Relaxed structures from a DFT study of Sn on Ga's site at the As core of the 90° Shockley partial in GaAs (F-43m)

They can include metastable forms and reference structures, such as a clean host or a free molecule. Learned potentials proposed many of the starting structures, and made any amorphous part.

The defect in the dipole's cell (As288Ga287Sn, charge -2, net moment 1 μB), relaxed in r2SCAN:
576
Lattice="19.6274 -19.6999 0.0151 21.968 19.6999 -0.0305 0 0 16.0337" pbc="T T T"
As 20.438 -16.831 0.049
Ga 22.724 -16.002 0.036
As 15.676 -13.54 0.04
As 22.621 -13.546 0.021
Ga 17.995 -12.717 0.034
Ga 24.9 -12.69 0.005
As 10.979 -10.254 0.035
As 17.964 -10.254 0.021
Ga 13.311 -9.419 0.014
Ga 20.282 -9.438 0.012
As 20.314 -6.978 0.005
Ga 8.596 -6.118 0.03
Ga 15.697 -6.139 0.007
As 8.506 -3.661 0.033
As 15.824 -3.682 -0.003
As 36.185 -3.741 0.014
Ga 3.821 -2.872 0.038
Ga 18.182 -2.865 -0.004
As 18.526 -0.421 -0.006
Ga 35.788 0.336 0.041
As 35.437 2.815 0.037
As 7.635 2.877 -0.005
Ga 30.603 3.597 0.041
Ga 37.743 3.695 0.032
Ga 16.643 3.761 -0.008
As 30.605 6.092 0.016
As 16.711 6.196 -0.007
As 23.584 6.16 -0.011
Ga 19.003 7.006 -0.011
Ga 25.918 6.968 -0.007
Ga 32.941 6.952 0.015
As 25.949 9.431 0
As 19.019 9.453 -0.003
Ga 14.426 10.224 0.004
Ga 21.321 10.265 -0.007
Ga 28.276 10.254 0.012
As 14.39 12.658 0.033
As 21.284 12.715 -0.001
As 28.248 12.72 0.005
Ga 16.663 13.517 -0.003
Ga 23.586 13.538 0.001
As 23.486 15.991 0.005
Ga 18.821 16.812 0.016
Ga 31.744 -3.057 0.079
As 3.494 -0.419 0.11
As 38.155 -0.431 0.062
Ga 1.166 0.414 0.065
Ga 7.92 0.396 0.071
Ga 13.887 0.625 0.27
As 32.139 -0.707 0.359
Ga 11.648 0.614 1.31
As 34.356 -0.489 1.847
As 12.239 -3.568 1.861
As 28.707 -0.484 1.904
Ga 24.322 0.419 1.912
As 10.974 2.935 1.9
Ga 8.705 7.01 1.944
As 19.169 -13.539 2.035
As 26.047 -13.509 1.994
Ga 14.468 -12.751 2.043
Ga 21.473 -12.722 2.024
As 14.464 -10.265 2.027
As 21.432 -10.265 2.014
As 28.302 -10.262 1.979
Ga 30.613 -9.505 1.986
Ga 9.817 -9.392 2.041
Ga 16.796 -9.434 2.027
Ga 23.733 -9.439 2.006
As 30.595 -7.086 1.98
As 16.833 -6.964 2.025
As 23.753 -6.988 1.998
As 9.827 -6.899 2.029
Ga 19.169 -6.152 2.011
Ga 26.057 -6.182 1.984
Ga 12.175 -6.051 1.954
As 5.033 -3.675 2.05
As 19.295 -3.691 2.011
As 26.139 -3.728 1.975
Ga 21.632 -2.857 1.987
Ga 28.443 -2.941 1.964
Ga 35.033 -2.856 1.991
Ga 14.679 -2.807 1.981
As 21.961 -0.409 1.972
Ga 17.495 0.417 2.023
Ga 39.329 0.412 2.027
As 4.245 2.867 2.024
As 17.716 2.875 1.996
As 24.638 2.867 1.97
Ga 34.161 3.556 2.032
Ga 20.019 3.707 1.993
Ga 27.019 3.652 1.973
Ga 6.496 3.751 1.974
Ga 13.216 3.827 1.966
As 27.093 6.128 1.989
As 34.099 6.068 2.016
As 13.273 6.244 1.992
As 20.126 6.163 1.994
Ga 29.443 6.934 2.026
Ga 15.575 6.999 1.998
Ga 22.439 6.987 1.995
As 15.578 9.433 2.005
As 22.473 9.444 2.001
As 29.464 9.425 2.014
Ga 17.864 10.267 2.001
Ga 24.789 10.267 2.003
As 17.821 12.715 2.002
As 24.764 12.728 2.009
Ga 20.116 13.524 2.001
Ga 27.082 13.564 2.015
As 20.012 15.969 1.999
Ga 22.291 16.811 2.005
As 22.013 19.271 2.011
As 16.979 -16.831 2.06
Ga 19.281 -15.996 2.053
Ga 32.873 -6.264 2.069
As 32.819 -3.845 2.116
Ga 7.351 -2.794 2.082
As 15.208 -0.397 2.058
Ga 4.675 0.421 2.098
As 31.714 2.727 2.078
As 7.055 -0.339 2.221
Ga 31.007 0.325 2.226
As 11.758 -0.36 3.638
Sn 35.938 0.335 3.817
Ga 11.191 -2.749 3.922
Ga 27.63 0.382 3.889
Ga 9.863 3.805 3.931
As 9.851 6.235 3.94
Ga 22.732 -16.001 4.046
As 15.694 -13.525 4.046
As 22.619 -13.549 4.029
Ga 18.01 -12.708 4.038
Ga 24.909 -12.725 4.013
As 10.979 -10.263 4.04
As 17.973 -10.251 4.027
As 24.862 -10.279 4.006
Ga 27.157 -9.478 3.988
Ga 13.301 -9.39 4.021
Ga 20.289 -9.437 4.018
As 20.319 -6.981 4.01
As 27.15 -7.047 3.987
As 13.319 -6.899 3.994
Ga 29.459 -6.328 3.981
Ga 22.63 -6.154 4
Ga 15.674 -6.108 4.027
Ga 8.674 -6.004 4.041
As 29.451 -3.918 3.953
As 22.742 -3.7 3.99
As 36.216 -3.685 3.996
As 15.771 -3.641 4.032
As 8.703 -3.497 4.047
Ga 3.789 -2.881 4.043
Ga 25.056 -2.88 3.976
Ga 18.152 -2.846 4.012
As 3.466 -0.424 4.047
As 25.324 -0.428 3.96
Ga 1.146 0.414 4.044
Ga 14.055 0.4 4.046
Ga 20.859 0.424 4.007
As 28.15 2.811 3.998
As 14.287 2.874 3.954
As 21.153 2.875 3.991
As 7.581 2.997 4.003
Ga 16.581 3.693 3.994
Ga 23.49 3.7 3.98
Ga 37.78 3.719 4.033
As 16.681 6.148 4
As 23.598 6.162 3.991
Ga 32.94 6.94 4.022
Ga 12.142 7.027 3.995
Ga 18.979 6.977 3.997
Ga 25.932 6.98 3.991
As 19.005 9.431 4.001
As 12.133 9.451 3.993
As 25.972 9.452 4.001
Ga 14.44 10.226 4.013
Ga 21.308 10.255 4.005
Ga 28.304 10.294 4.012
As 14.418 12.654 4.034
As 21.27 12.708 4.011
As 28.309 12.78 4.011
Ga 23.572 13.531 4.011
Ga 16.676 13.556 4.001
As 23.461 15.985 4.016
Ga 18.893 16.78 4.026
As 20.442 -16.83 4.057
Ga 31.677 -3.045 4.134
As 38.449 -0.467 4.115
As 18.512 -0.402 4.067
As 35.436 2.949 4.068
Ga 30.584 3.583 4.074
As 30.599 6.08 4.051
Ga 8.086 0.61 4.306
As 31.185 -0.635 4.561
Ga 10.321 0.604 5.339
As 28.895 -0.625 5.71
Ga 28.425 -3.02 5.937
As 10.948 2.928 5.912
As 19.17 -13.536 6.047
As 26.047 -13.506 6.031
Ga 14.509 -12.703 6.048
Ga 21.474 -12.722 6.036
As 21.43 -10.265 6.025
As 28.308 -10.26 5.992
As 14.482 -10.233 6.024
Ga 30.61 -9.475 6.011
Ga 9.817 -9.396 6.043
Ga 16.812 -9.423 6.029
Ga 23.731 -9.442 6.009
As 30.6 -7.05 6.009
As 16.847 -6.963 6.017
As 23.749 -6.993 6.004
As 9.826 -6.903 6.042
Ga 32.896 -6.267 6.05
Ga 19.178 -6.151 6.014
Ga 26.055 -6.199 5.992
Ga 12.172 -6.052 6.019
As 26.121 -3.754 5.981
As 5.006 -3.704 6.037
As 19.303 -3.696 6.004
As 12.226 -3.564 6.014
Ga 21.637 -2.864 5.997
Ga 35.076 -2.911 6.024
Ga 7.31 -2.814 6.031
As 34.809 -0.451 6.039
As 21.962 -0.416 6.003
Ga 24.277 0.434 5.976
As 4.238 2.874 6.039
As 17.695 2.871 6.003
As 24.62 2.878 5.991
Ga 13.237 3.722 5.968
Ga 20.013 3.694 5.993
Ga 26.985 3.689 5.976
Ga 6.501 3.754 6.032
As 13.261 6.17 5.982
As 20.122 6.155 5.999
As 27.08 6.153 6.002
As 34.149 6.171 6.04
Ga 8.711 7.004 5.96
Ga 15.556 6.977 6.003
Ga 22.437 6.976 5.996
Ga 29.43 6.958 6.033
As 15.572 9.419 6.016
As 22.469 9.434 6.006
As 29.458 9.441 6.022
Ga 17.86 10.258 6.001
Ga 24.786 10.252 6.007
As 17.823 12.708 6.001
As 24.754 12.711 6.012
Ga 20.12 13.521 6.026
Ga 27.069 13.542 6.01
As 20.025 15.968 6.041
Ga 22.304 16.818 6.034
As 16.983 -16.82 6.082
Ga 19.286 -15.993 6.066
As 32.858 -3.844 6.091
Ga 14.635 -2.777 6.059
As 6.766 -0.403 6.109
Ga 4.488 0.411 6.085
Ga 17.319 0.425 6.065
Ga 39.414 0.442 6.128
As 31.906 2.827 6.095
Ga 34.229 3.709 6.091
As 22.098 19.286 6.075
As 14.927 -0.327 6.197
Ga 32.496 0.424 6.313
As 10.207 -0.387 7.646
Ga 27.878 0.401 7.827
Ga 10.815 -2.775 7.923
As 25.478 -0.423 7.906
Ga 9.876 3.774 7.931
As 22.628 -13.54 8.041
Ga 24.907 -12.682 8.023
As 17.966 -10.25 8.038
As 24.872 -10.242 8.015
Ga 13.311 -9.416 8.032
Ga 20.285 -9.435 8.029
Ga 27.175 -9.445 7.996
As 20.316 -6.976 8.022
As 27.182 -7.005 7.998
As 13.35 -6.942 8.002
Ga 22.633 -6.153 8.01
Ga 29.485 -6.221 8.007
Ga 8.595 -6.117 8.048
Ga 15.697 -6.138 8.024
As 29.519 -3.783 7.979
As 36.211 -3.754 8.028
As 15.823 -3.681 8.014
As 22.751 -3.693 8.002
Ga 18.18 -2.865 8.013
Ga 25.072 -2.865 7.981
As 18.524 -0.42 8.011
Ga 20.843 0.426 7.991
As 28.188 2.844 7.953
As 7.635 2.878 8.012
As 21.14 2.876 8.002
As 14.363 3.005 8.004
Ga 23.476 3.705 7.994
Ga 16.643 3.761 8.007
As 30.604 6.098 8.034
As 9.844 6.208 7.96
As 16.711 6.196 8.008
As 23.584 6.161 8.006
Ga 12.141 6.989 7.983
Ga 19.003 7.008 8.003
Ga 25.918 6.969 8.01
Ga 32.938 6.963 8.042
As 12.134 9.417 7.987
As 25.949 9.432 8.017
As 19.018 9.456 8.008
Ga 14.429 10.226 8.021
Ga 21.322 10.263 8.015
Ga 28.275 10.255 8.028
As 14.398 12.661 8.049
As 21.286 12.712 8.027
As 28.248 12.721 8.022
Ga 16.677 13.507 8.01
Ga 23.588 13.537 8.023
As 23.489 15.99 8.033
Ga 18.844 16.808 8.031
As 20.448 -16.827 8.075
Ga 22.732 -15.997 8.057
As 15.68 -13.533 8.058
Ga 17.999 -12.712 8.052
As 10.977 -10.247 8.056
As 8.506 -3.66 8.05
Ga 31.809 -3.004 8.121
Ga 3.824 -2.874 8.063
As 3.515 -0.419 8.149
As 38.225 -0.43 8.06
Ga 1.196 0.42 8.127
Ga 7.919 0.397 8.091
Ga 35.886 0.358 8.066
As 35.448 2.821 8.06
Ga 30.601 3.605 8.062
Ga 37.754 3.705 8.056
Ga 13.887 0.624 8.286
As 32.287 -0.65 8.492
Ga 11.648 0.613 9.326
As 12.239 -3.567 9.878
As 28.718 -0.477 9.905
Ga 24.32 0.421 9.928
As 10.974 2.934 9.916
As 26.05 -13.506 10.012
Ga 21.474 -12.719 10.041
As 14.463 -10.265 10.044
As 21.434 -10.263 10.031
As 28.307 -10.257 9.996
Ga 30.617 -9.499 10.002
Ga 16.795 -9.435 10.044
Ga 23.735 -9.436 10.022
As 30.606 -7.077 9.997
As 16.833 -6.965 10.042
As 23.757 -6.985 10.013
As 9.827 -6.895 10.048
Ga 19.168 -6.152 10.028
Ga 26.062 -6.177 9.999
Ga 12.175 -6.05 9.972
As 19.294 -3.691 10.027
As 26.146 -3.723 9.988
Ga 21.63 -2.857 10.003
Ga 28.452 -2.935 9.978
Ga 35.102 -2.909 10.041
Ga 14.679 -2.806 9.998
As 34.664 -0.513 9.972
As 21.96 -0.408 9.989
Ga 17.495 0.418 10.041
As 4.249 2.869 10.046
As 17.716 2.876 10.012
As 24.637 2.868 9.986
Ga 20.019 3.708 10.009
Ga 27.018 3.653 9.991
Ga 6.499 3.754 9.993
Ga 13.216 3.826 9.982
As 27.092 6.129 10.006
As 34.1 6.062 10.034
As 13.273 6.243 10.008
As 20.125 6.165 10.01
Ga 29.441 6.937 10.045
Ga 8.707 7.014 9.961
Ga 15.576 6.996 10.013
Ga 22.438 6.986 10.013
As 15.58 9.43 10.021
As 22.473 9.443 10.021
As 29.463 9.427 10.032
Ga 17.867 10.261 10.017
Ga 24.789 10.267 10.022
As 17.823 12.706 10.022
As 24.764 12.727 10.03
Ga 20.112 13.531 10.026
Ga 27.083 13.563 10.034
As 20.004 15.98 10.034
Ga 22.285 16.814 10.031
As 21.987 19.272 10.049
As 16.985 -16.826 10.08
Ga 19.284 -15.992 10.072
As 19.17 -13.537 10.053
Ga 14.466 -12.751 10.061
Ga 9.815 -9.387 10.061
Ga 32.887 -6.26 10.088
As 32.858 -3.837 10.146
As 5.035 -3.676 10.072
Ga 7.353 -2.795 10.102
As 15.208 -0.397 10.075
Ga 4.686 0.423 10.132
Ga 39.292 0.414 10.074
As 31.709 2.743 10.102
Ga 34.166 3.547 10.059
As 7.063 -0.339 10.246
Ga 31.003 0.347 10.271
As 11.759 -0.36 11.655
Ga 11.192 -2.749 11.94
Ga 27.637 0.38 11.899
Ga 9.864 3.803 11.948
As 22.618 -13.549 12.046
Ga 24.908 -12.725 12.03
As 17.967 -10.26 12.043
As 24.861 -10.279 12.023
Ga 27.156 -9.48 12.005
Ga 13.301 -9.39 12.038
Ga 20.284 -9.442 12.034
As 20.316 -6.985 12.026
As 27.149 -7.049 12.003
As 13.32 -6.899 12.011
Ga 29.459 -6.332 11.996
Ga 22.628 -6.156 12.014
Ga 15.674 -6.108 12.044
As 29.451 -3.922 11.964
As 22.74 -3.701 12.004
As 15.771 -3.641 12.049
Ga 25.053 -2.88 11.987
Ga 18.152 -2.846 12.029
As 25.328 -0.428 11.972
Ga 20.86 0.424 12.025
Ga 35.814 0.387 11.97
As 28.15 2.811 12.015
As 14.288 2.874 11.97
As 21.152 2.876 12.008
As 7.582 2.996 12.021
Ga 16.581 3.692 12.01
Ga 23.49 3.698 11.997
Ga 37.75 3.694 12.043
As 16.681 6.148 12.017
As 9.851 6.233 11.956
As 23.598 6.16 12.009
Ga 32.942 6.937 12.039
Ga 12.14 7.022 12.01
Ga 18.979 6.977 12.015
Ga 25.932 6.979 12.009
As 12.13 9.445 12.009
As 19.005 9.43 12.02
As 25.972 9.45 12.019
Ga 14.437 10.212 12.029
Ga 21.306 10.257 12.024
Ga 28.304 10.293 12.03
As 21.267 12.711 12.032
As 28.31 12.779 12.029
Ga 16.677 13.517 12.032
Ga 23.57 13.532 12.03
As 23.457 15.985 12.037
Ga 18.847 16.818 12.041
As 20.441 -16.83 12.076
Ga 22.731 -16.001 12.064
As 15.68 -13.544 12.061
Ga 17.997 -12.72 12.054
As 10.979 -10.265 12.056
Ga 8.674 -6.004 12.059
As 36.215 -3.74 12.052
As 8.705 -3.497 12.066
Ga 31.677 -3.05 12.146
Ga 3.786 -2.88 12.062
As 3.453 -0.424 12.069
As 18.512 -0.402 12.085
As 38.178 -0.428 12.064
Ga 1.125 0.411 12.072
Ga 14.056 0.4 12.063
As 35.434 2.841 12.057
Ga 30.581 3.594 12.098
As 30.597 6.087 12.069
As 14.415 12.635 12.052
Ga 8.093 0.61 12.326
As 31.16 -0.644 12.561
Ga 10.325 0.605 13.358
As 28.885 -0.637 13.728
Ga 28.412 -3.033 13.947
As 10.95 2.928 13.929
As 26.045 -13.508 14.047
As 21.425 -10.271 14.041
As 28.305 -10.265 14.008
As 14.481 -10.238 14.04
Ga 30.607 -9.481 14.026
Ga 16.81 -9.427 14.045
Ga 23.725 -9.447 14.024
As 30.593 -7.059 14.025
As 16.846 -6.965 14.033
As 23.742 -6.997 14.019
Ga 19.178 -6.153 14.03
Ga 26.048 -6.205 14.007
Ga 12.172 -6.053 14.036
As 26.108 -3.759 13.993
As 19.303 -3.697 14.02
As 12.227 -3.565 14.031
Ga 21.638 -2.865 14.013
Ga 35.051 -2.899 14.041
Ga 7.311 -2.814 14.047
As 21.966 -0.417 14.019
As 34.782 -0.442 13.992
Ga 24.283 0.431 13.992
As 17.695 2.871 14.02
As 24.62 2.876 14.008
Ga 13.238 3.722 13.985
Ga 20.013 3.694 14.011
Ga 26.985 3.685 13.995
Ga 6.501 3.753 14.049
As 34.152 6.147 14.047
As 13.261 6.169 13.999
As 20.122 6.154 14.017
As 27.081 6.15 14.02
Ga 8.709 7 13.976
Ga 15.556 6.974 14.021
Ga 22.437 6.975 14.013
As 15.571 9.415 14.035
As 22.469 9.432 14.022
As 29.459 9.44 14.04
Ga 17.861 10.25 14.025
Ga 24.786 10.251 14.023
As 17.822 12.697 14.033
As 24.754 12.71 14.028
Ga 20.108 13.537 14.037
Ga 27.069 13.541 14.026
As 20.002 15.989 14.048
Ga 22.286 16.823 14.046
As 16.963 -16.829 14.089
Ga 19.269 -16.003 14.078
As 19.159 -13.545 14.062
Ga 14.504 -12.71 14.061
Ga 21.465 -12.728 14.052
Ga 9.818 -9.397 14.059
As 9.827 -6.904 14.059
Ga 32.89 -6.279 14.062
As 32.844 -3.861 14.103
As 5.007 -3.705 14.052
Ga 14.636 -2.777 14.076
As 6.768 -0.404 14.124
Ga 4.49 0.41 14.097
Ga 17.319 0.425 14.083
Ga 39.27 0.411 14.085
As 31.904 2.823 14.103
As 4.239 2.873 14.055
Ga 34.24 3.677 14.072
Ga 29.429 6.959 14.052
As 22.001 19.283 14.065
As 14.927 -0.327 14.215
Ga 32.473 0.413 14.286
As 10.209 -0.387 15.663
Ga 10.816 -2.775 15.94
As 25.48 -0.427 15.925
Ga 27.883 0.394 15.851
Ga 9.877 3.774 15.948
As 24.862 -10.252 16.031
Ga 27.164 -9.461 16.012
As 27.162 -7.025 16.014
As 13.351 -6.944 16.019
Ga 29.46 -6.252 16.022
Ga 22.631 -6.155 16.027
As 29.467 -3.826 15.991
As 22.75 -3.695 16.018
Ga 25.072 -2.868 15.999
Ga 20.845 0.425 16.007
As 28.189 2.839 15.971
As 21.14 2.875 16.019
As 14.363 3.006 16.022
Ga 23.476 3.703 16.012
As 9.843 6.206 15.976
Ga 12.14 6.987 16
As 12.131 9.415 16.004
